DFT results

Cl14 Ge2 La1 Lu1 (space group #143) by HSEsol -> V/N 38 Å³/atom
SrMnSi (space group P4/nmm) by r²SCAN -> crystallographic density D_x 4.03 g/cm^3, formation energy with respect to competing phases -63 meV/atom, cohesive energy of the solid 3.69 eV atom⁻¹, density of states at the Fermi level 0.03 per eV per atom
Cr3 Li5 O8 (space group #5) by r²SCAN -> largest atomic magnetic moment 2.00 Bohr magnetons, magnetisation μ_0M 0.61 T, magnetic energy difference ΔE = E_other − E_FM (lowest-energy other order) 6 meV per magnetic atom
Br3 K1 Mg1 (space group #160) by HSE06 -> total magnetic moment per atom 0.0 Bohr magnetons per atom